Computed values

| Compound | System | Method | Remark | P 2p BE shift vs. pristine crystal [eV] |
|---|---|---|---|---|
| 3C-GaP | silicon replacing phosphorus, charge -1, atom: P with 4 Ga at 2.34 to 2.37 Å, 3.9 Å from the defect | HSE06 ΔSCF on r²SCAN geometries | such values missed their lab check, which had only other elements; one k-point can split like atoms by about 0.3 eV | -0.34 |